crystal & case & theory & remark & transition-state energy, E$_{TS}$, with the bare neutral dangling bond and NH$_{3}$ in the gas phase as the energy zero [eV] \\
\hline
a Si dangling bond (backed by three C) near the interface of Al2O3 on 4H-SiC(0001) & 0.8 Å into the 4H-SiC from interface 1, the Si face, (0001), of 4H-SiC against Al2O3, total charge 0, reaction: Si• + NH3 → Si-NH2 + H & r2SCAN & one path at one site in one model; an end point may not be fully relaxed; more than one step, with one saddle converged; not checked against measurements & 0.81 \\
an As dangling bond (backed by three Ga) near the interface of HfO2 on GaAs(110) & 1.2 Å into the GaAs from interface 2, the lower (110) face of GaAs against HfO2, total charge 0, reaction: As• + NH3 → As-NH2 + H & r2SCAN & one path at one site in one model; the released atom ends up bonded, not free; more than one step, with one saddle converged; not checked against measurements & 1.85 \\